First-principles data

Formula  Case  Functional  Remark  Result
the reaction Ta(NH2)Cp(CO)* → TaCp(CO)* + NH2* on N-terminated ε-TaN(10-11)  -  optB88-vdW//rev-vdW-DF2  the same calculation in rev-vdW-DF2 missed its lab check  forward barrier Ea,fwd, referenced to the adsorbed reactant 0.76 eV
surface reaction CH2CH(CH)O_ads → CHCH(CH)O_ads + H_ads on single-crystal Ir(211)  -  rev-vdW-DF2  this method missed its lab check  forward barrier Ea,fwd, referenced to the adsorbed reactant 0.47 eV
reaction Si2* → 2 Si* on Ni/Si-terminated NiSi(111)  -  r²SCAN+rVV10//rev-vdW-DF2  the same calculation in rev-vdW-DF2 missed its lab check; an adsorbate's atoms are at most weakly bonded to each other; the barrier may be far too high, as the path may not begin at the reactant's lowest pose  forward barrier Ea,fwd, referenced to the adsorbed reactant 0.73 eV
surface decomposition of CH3* to CH2* + H* on the Al termination of θ-CuAl2(001)  -  optB88-vdW//rev-vdW-DF2  the same calculation in rev-vdW-DF2 missed its lab check  forward barrier Ea,fwd, referenced to the adsorbed reactant 1.52 eV
the reaction Co(acac)2* → Co(CH3C(O)CHC(CH2)O)(acac)* + H* on Si-terminated CoSi2(111)  acac: acetylacetonate  rev-vdW-DF2  this method missed its lab check  forward barrier Ea,fwd, referenced to the adsorbed reactant 0.48 eV; transition-state energy relative to the gas-phase reactant -1.50 eV
surface reaction CH3CH2CH2* → CH3CHCH2* + H* on the Si-terminated IrSi(011) surface (axes b < a < c)  -  RPBE//rev-vdW-DF2  -  forward barrier Ea,fwd, referenced to the adsorbed reactant 1.16 eV
elementary step cyclo[CCHCHCHCH]* ⟶ CHCHCHCCH* on the Al-terminated (100) facet of RuAl  -  RPBE//rev-vdW-DF2  -  forward barrier Ea,fwd, referenced to the adsorbed reactant 1.92 eV
dissociation of adsorbed SiF2N(CH3)2 into adsorbed N(CH3)2 and adsorbed SiF2 on the Ru/Si-terminated (110) surface of CsCl-type RuSi  -  r²SCAN+rVV10//rev-vdW-DF2  the same calculation in rev-vdW-DF2 missed its lab check  forward barrier Ea,fwd, referenced to the adsorbed reactant 1.28 eV